## beta-MoSi₂, Au on the Mo site, 1 out of 9
DFT-HSE06 results
theoretical electronic gap between occupied and empty levels: 0.000 eV